Calculated properties

Task: estimate the B3LYP-D4/C-PCM with no outer waters result for the [Pt(SO4)(OH)(H2O)2]⁻ anion in water (square planar, singlet, ligand bound by 1 sulfuryl O; ligand, in any protonation state: sulfate).
Answer: sulfuryl O–Pt bond distance 2.020 Å, platinum–hydroxide bond length 1.984 Å, shortest Pt–O(aqua) bond length 2.077 Å and longest Pt–water bond distance 2.106 Å